Simulation summary

* Pb3Ti5 [P63/mcm, no. 193], uniaxially strained by -1.2% along [0001]: r2SCAN meta-GGA mean transverse strain 0.203 %
* Al5Ti4Pt [P4/m, no. 83], uniaxially strained by -1.2% along [001]: r2SCAN meta-GGA mean transverse strain 0.525 %
* A-type Y2O3 [P-3m1], -1.2% uniaxial strain along [1-100]: HSE06 hybrid DFT mean transverse strain 0.553 %
* D019 SnNi3, uniaxially strained by +2% along [0001]: r2SCAN meta-GGA mean transverse strain -0.528 %
* Ga2TeS [P-3m1], +1.6% uniaxial strain along [1-100]: HSE06+D3 mean transverse strain -0.434 %
* ZnGa3 [P4/mmm], +0.5% uniaxial strain along [110]: r2SCAN meta-GGA mean transverse strain -0.110 %
* Tl2PtF6 [P-3m1, no. 164], uniaxially strained by -1.5% along [1-100]: r2SCAN meta-GGA mean transverse strain 0.612 %
* PtTiSe2Te2 [P3m1, no. 156], uniaxially strained by -1.5% along [1-100]: r²SCAN+D3(BJ) mean transverse strain 0.648 %
* TiCo2As2 [P-3m1], +1.5% uniaxial strain along [1-100]: r2SCAN meta-GGA mean transverse strain -0.532 %
* 1T-hafnium ditelluride, uniaxially strained by -1.6% along [11-20]: r²SCAN+D3(BJ) mean transverse strain 0.303 %
* MnNb2Zr [P4/mmm, no. 123], uniaxially strained by +1.5% along [110]: r2SCAN meta-GGA mean transverse strain -0.681 %
* MgCN2 (magnesium cyanamide) [R-3m, no. 166], uniaxially strained by -3% along [0001]: HSE06 hybrid DFT mean transverse strain 1.017 %
* AlInZn4O7 [P63/mmc, no. 194], uniaxially strained by -1.6% along [1-100]: r2SCAN meta-GGA mean transverse strain 0.542 %
* Zn3Hg3S4Se2 [P3m1, no. 156], uniaxially strained by +0.75% along [11-20]: HSE06 hybrid DFT mean transverse strain -0.244 %
* AlZn3La [I4mm, no. 107], uniaxially strained by -1.6% along [110]: r2SCAN meta-GGA mean transverse strain 0.452 %
* ScInAl2N4 [P3m1], -3% uniaxial strain along [0001]: DFT (PBEsol) mean transverse strain 0.953 %
* SnIn4Se8 [R3m, no. 160], uniaxially strained by +1.5% along [1-100]: r2SCAN meta-GGA mean transverse strain -0.514 %
* ordered Na0.5Li0.5BC [P-6m2, no. 187], uniaxially strained by +3% along [0001]: r2SCAN meta-GGA mean transverse strain 0.007 %
* AlIn6Sb7 [R3m, no. 160], uniaxially strained by -0.75% along [1-100]: r2SCAN meta-GGA mean transverse strain 0.201 %
* AgCo7 [P-6m2, no. 187], uniaxially strained by -1.2% along [11-20]: DFT (PBEsol) mean transverse strain 0.360 %
* W3Ta5 [P4/mmm, no. 123], uniaxially strained by -2.4% along [001]: r2SCAN meta-GGA mean transverse strain 0.908 %
* SnNiCu2 [P4/mmm, no. 123], uniaxially strained by -4.5% along [110]: r2SCAN meta-GGA mean transverse strain 1.379 %
* RhBa3C3N3 [P63/m, no. 176], uniaxially strained by +1.6% along [11-20]: r2SCAN meta-GGA mean transverse strain -0.476 %
* β-tin [I41/amd, no. 141], uniaxially strained by +1.2% along [001]: r2SCAN meta-GGA mean transverse strain -0.295 %
* Au2Mg2Ba [I4/mmm, no. 139], uniaxially strained by +0.75% along [001]: r2SCAN meta-GGA mean transverse strain -0.246 %
* Al10MgO16 [R3m, no. 160], uniaxially strained by +0.8% along [1-100]: HSE06 hybrid DFT mean transverse strain -0.200 %
* InMo3O9 [P6mm, no. 183], uniaxially strained by +2.4% along [0001]: r2SCAN meta-GGA mean transverse strain -0.309 %
* Hf4C2AsS [P-6m2], +1% uniaxial strain along [0001]: r2SCAN meta-GGA mean transverse strain -0.293 %
* GaPu [I4/mmm, no. 139], uniaxially strained by +0.75% along [110]: DFT (PBEsol) mean transverse strain -0.198 %
* ordered InAl0.5Ga0.5Se3 [R3m, no. 160], uniaxially strained by +1.5% along [11-20]: r²SCAN+D3(BJ) mean transverse strain -0.435 %
* PdCoSrO6 [P-31m, no. 162], uniaxially strained by -1% along [0001]: r2SCAN meta-GGA mean transverse strain 0.237 %
* Ni2CoRuSi8 [R-3m, no. 166], uniaxially strained by -2% along [1-100]: DFT (PBEsol) mean transverse strain 0.676 %